Simulation summary

| compound | system | functional | remark | result |
|---|---|---|---|---|
| bare Pd(110) | recoil ejection of Pd from the surface, kick along the outward normal to the Pd atom, which has 7 Pd-Pd bonds to the surface and is outermost, 0.86 nm² cell at 0 K, one trajectory after a recoil of 5.061 eV | r2SCAN molecular dynamics | - | rise of the Pd (at 196.98 fs) 3.55 Å; rise of the Pd (at 250.98 fs) 4.03 Å |
| Al/Rh-terminated RhAl(110) with adsorbed RhH(CO)2 | - | optB88-vdW//rev-vdW-DF2 | the same calculation in rev-vdW-DF2 missed its lab check | formation energy (against Rh(s), CH4(g), H2O(g) and H2(g)) 2.02 eV |